Calculated properties

crystal & symmetry & theory & result \\
\hline
monoclinic C$_{4}$Hf$_{5}$Zr & C2/m, no. 12 & DFT-r2SCAN & absorption of a small sphere in water (400 to 700 nm) 17 μm²/μm³; absorption of a small sphere in water (700 to 1350 nm) 6.4 μm²/μm³ \\
SrMgGe & Pnma & DFT-r2SCAN & mean Bader basin volume (Sr) 20.9 Å³; mean Bader basin volume (Mg) 8.6 Å³; mean Bader basin volume (Ge) 47.9 Å³ \\